{"compound": "tetragonal NpIr₂Ge₂", "space_group": "#139", "method": "HISS", "magnetic moment per atom [μB per atom]": 0.83}
{"compound": "orthorhombic PtCo₄Ni₃", "space_group": "#25", "system": "-2% (010) biaxial strain", "method": "PBEsol", "magnetic moment per atom [μB per atom]": 1.11}
{"compound": "Fe2GaC", "space_group": "P-6m2", "method": "r²SCAN", "magnetic moment per atom [μB per atom]": 0.00}
{"compound": "hexagonal Mn₅Ta", "space_group": "#189", "method": "PBEsol", "magnetic moment per atom [μB per atom]": 0.54}